Calculated properties

Within r²SCAN on r²SCAN+rVV10 geometries, a Ta atom (in C12H29N3Ta; bonded to 3 N, and to 2 O of the surface) of the adsorbed product of the step O-H* + Ta(NtBu)(NEt2)3 → O-Ta(NtBu)(NEt2)2* + HNEt2 on amorphous Ta2O5 with 4.7 OH per nm² (coverage 0.79 per nm²) (remark: one small patch, and a learned potential made the glass; the surface is metastable, as it has a lower form; the product may have lower forms) is found to have a Ta Bader charge (ground state) of 2.52 e, a Bader charge on Ta in the core-hole state, including the charge of the hole of 2.32 e and a number of electrons gained by the adsorbate on core-hole formation from Bader analysis, which overestimates the charge transfer of 0.23. Within harmonic transition-state theory on r²SCAN+rVV10//rev-vdW-DF2, the dissociation step *Mo(PF₃)₆ → *Mo(PF₃)₅ + *PF₃ on H/Mo(110) with 4.6 H atoms per nm² already on the surface (slab cell with a surface area of 1.75 nm²) (remark: the same calculation in rev-vdW-DF2 missed its lab check on clean surfaces' barriers; a ligand is bound by another atom than usual; only an estimate, as no saddle converged; may be too fast, as any rise to the separated fragments isn't counted) is found to have a base-10 logarithm of the forward reaction rate constant in s⁻¹ at 200 °C of 9.6, a base-10 logarithm of the forward reaction rate constant in s⁻¹ at 300 °C of 10.0 and a base-10 logarithm of the forward reaction rate constant in s⁻¹ at 400 °C of 10.2. Within RPBE//rev-vdW-DF2, dissociation of adsorbed CH₂C(C)CH₂ into CH₂C(C)CH* and H* on Al-terminated ZrAl₃(110) (D0₂₃ structure) is found to have an activation energy from the adsorbed reactant of 1.51 eV. RhCl₃* on H-precovered Rh(111), 11.9 H nm⁻² (slab cell with a surface area of 1.01 nm²) was studied in optB88-vdW//rev-vdW-DF2 (remark: the same calculation in rev-vdW-DF2 missed its lab check on clean surfaces; an adsorbed state may be short-lived; it may split as it lands), where its adsorption energy relative to that on the clean surface (positive = destabilized) equals 1.14 eV. Within PBEsol on rescaled r²SCAN geometries, cleavage fracture on a (111) plane decorated with Ag_Cu substitutional defects in copper (Cu) (Fm3̄m, #225) (1 Ag per 2 primitive in-plane unit cells (planar density 9.04 × 10¹⁴ cm⁻²), electrically neutral cell, fracture plane between layers initially 2.06 Å apart) (remark: not checked against measurements) is found to have a Griffith work of fracture after relaxation (both fracture surfaces together) of 2.63 J m-2. polar Pca2₁ Hf₀.₅Zr₀.₅O₂ with anion-site C at 3.12% and charge-compensating O vacancies at 3.12% of the O sites (zero external stress, one special quasi-random Hf₁₆Zr₁₆C₂O₆₀ cell, domain-wall-free switching with interchange of the spacer and polar layers) was studied in r2SCAN meta-GGA (remark: not checked against measurements), where its polarization switching barrier equals 48.0 meV per formula unit, its energy of the switched state relative to the initial state, with the dopant sites unchanged equals 40.0 meV per formula unit and its half of the polarisation reversal 2P_s along the c-axis equals 44.5 μC/cm². Within HSE06 on r²SCAN geometries, a Zn atom (bonded to 4 O; 2.45 Å from the defect) at two interstitial H from a split H2 (charge 0; as one H on metal and a hydroxyl; the metals nearest to either H are Zn at 1.6 Å, Zn at 2.5 Å, In at 2.6 Å, In at 2.6 Å and In at 2.8 Å) in In-Ga-Zn oxide (amorphous, 1:1:2 metal atomic ratio) (remark: such values missed their lab check; a learned potential made the glass) is found to have a C_Q(⁶⁷Zn) of 27.1 MHz. H at a Σ = 7 (321)[1̄11] symmetric tilt boundary in BCC W (one impurity atom per 0.94 nm²) was studied in r2SCAN meta-GGA (remark: only its sign was checked against measurements), where its Rice-Wang change in work of separation per solute atom, solute left in its as-cleaved position (negative if embrittling) equals -0.62 eV and its ΔW_sep per unit area, no solute redistribution after cleavage equals -0.11 J m-2. C_O–Mg_Hf in ferroelectric orthorhombic hafnia (q = +1, S = 1/2, 3-fold coordinated O site with a mean Hf–O distance of 2.10 Å, approximate C1 symmetry) was studied in PBEsol on HSE06 geometries (remark: the electron may be partly the host's own), where its total carbon spin population equals 0.51 electrons, its total hafnium spin population equals 0.15 electrons, its total magnesium spin population equals 0.02 electrons and its total oxygen spin population equals 0.32 electrons. Within DFT (PBEsol), the band of the rock of CH3 bonded to Si (mixed with the antisymmetric Si-C stretch of CH3 bonded to Si; the 2nd highest in wavenumber of 3 such; 2 modes per cell) at the reacting site before the step O-SiMe3* + AlMe2(OiPr) → O-AlMe(OiPr)* + SiMe4 (earlier: SiMe3(NMe2) binds at O-H and loses NMe2 as HNMe2) on SiO₂(101) (α-cristobalite, 4.9 single silanols/nm²) (1.6 nm² per periodic cell) (remark: not checked against measurements) is found to have an infrared intensity I_⊥ (per cell, field perpendicular to the surface plane) of 0.1 km/mol. Co segregated to the coincidence interface between Ir(111) and N-terminated wurtzite AlN(0001̄) (one impurity atom per 0.77 nm², near-coincidence match of 4:3 surface cells, in-plane rotation 30°, misfit accommodated by straining AlN 1% and 1%) was studied in RPBE (remark: the same calculation in r2SCAN missed its lab check; an idealized interface, with no sites tried inside the AlN; the fracture surfaces are metastable; includes a transfer of charge that parted faces wouldn't have), where its change in ideal work of separation per segregant atom, Rice-Wang thermodynamic model, segregant on the AlN fracture surface (negative if embrittling) equals -0.52 eV. Within harmonic transition-state theory on optB88-vdW//rev-vdW-DF2, the reaction Hf(CpH)Cl* → HfCl* + CpH* on Hf/N-terminated HfN(100) (remark: the same calculation in rev-vdW-DF2 missed its lab check on barriers; DFT didn't follow the whole path) is found to have a base-10 logarithm of the forward reaction rate constant in s⁻¹ at 200 °C of -1.6, a base-10 logarithm of the forward reaction rate constant in s⁻¹ at 300 °C of 0.9, a base-10 logarithm of the forward reaction rate constant in s⁻¹ at 400 °C of 2.7 and a common logarithm of the rate constant of the back reaction in s⁻¹ per site, at 300 °C and unit coverages of 9.1.